Simulation summary

r2SCAN+rVV10 predicts that CdSnO2 in No. 99 (at 4.5 GPa) has a lattice parameter a of 3.843 Å, a unit cell dimension c of 4.099 Å, a ρ of 7.217 g/cm^3, a ⟨dNN⟩ of 2.167 Å, a d_min(Sn–first shell) of 2.144 Å and a longest Sn bond length in the first coordination shell of 2.144 Å.
PET-OMAD-S (machine-learned potential) gives HfZrNbN3 in No. 156 (+4.5% strain applied along the [0001] axis) a volume per atom of 11 Å³ per atom.
GGA-PBE gives Mo2GeSi3 in Amm2 (-0.8% uniaxial strain along [100]) a near-Fermi-level density of states (DOS, window half-width ≈ 0.2 eV) of 0.096 states/eV per atom.
PET-OMAD-S+D3(BJ) (machine-learned potential) predicts that InHF2 in No. 123 (under biaxial strain of -0.8% in the (001) plane) has a volume per atom of 16 Å³ per atom.
GGA-PBE predicts that cubic V3Si has a ρ of 5.779 g/cm^3, a ⟨dNN⟩ of 2.420 Å, a lattice parameter a of 4.702 Å and an average V-site bond length (14 nearest neighbors) of 2.732 Å. Experimentally, it has a density of 5.67 g/cm³ (A15, fast-neutron irradiated, hydrostatic weighing) and a = 4.726 Å (cubic, single crystal, 293 K, undeformed, 24.6 at% Si, Kossel X-ray diffraction).
r²SCAN predicts that Au3Ge in Fm-3m (on the lattice of Au3Cd) has a theoretical band gap of 0.0 eV.
MACE-MPA-0 (machine-learned potential) predicts that Sc2Ru3Ni3C2 in No. 115 (remark: without LO-TO splitting) has a highest-frequency Γ mode without LO–TO splitting of 556 cm-1.
PBE+U predicts that Li2NiAs2O7 in No. 74 has an E_form of -1.8 eV atom⁻¹.
HSE06@PBE predicts that PbZrO3 in No. 221 has a theoretical band gap of 3.5 eV.
PET-OMat-S (machine-learned potential) gives TaNbCN in No. 156 a volume per atom of 11 Å³ per atom.
GGA-PBEsol gives ordered AlP0.25As0.5Sb0.25 in No. 25 (-0.5% strain applied along the [001] axis) an E_strained − E_unstrained of 0.129 meV atom⁻¹ and a longitudinal stress in uniaxial tension (+) or compression (−) of -0.328 GPa.
r2SCAN+SOC gives CSiGe in No. 8 a near-Fermi-level density of states (DOS, window half-width ≈ 0.2 eV) of 0.138 states/eV per atom.